Si1 Ta2 (space group P63/mmc, #194) / r2SCAN / ε_misfit on ZnO(0001) (best match with symmetry retained): 4.7 % / minimum matching area on ZnO(0001) within 2% lattice mismatch: 118 Å² / in-plane strain for the best simple symmetry-conserving match to (0001)-oriented ZnO: 10.1 % / ε_misfit on ZnO(0001) (best simple lattice match): 10.1 %
B5 Co1 Ta3 (space group P-62m, #189) / r2SCAN / ε_misfit on ZnO(0001) (best match with symmetry retained): 0.60 % / minimum matching area on ZnO(0001) within 2% lattice mismatch: 18 Å² / in-plane strain for the best simple symmetry-conserving match to (0001)-oriented ZnO: 0.60 % / ε_misfit on ZnO(0001) (best simple lattice match): 0.60 %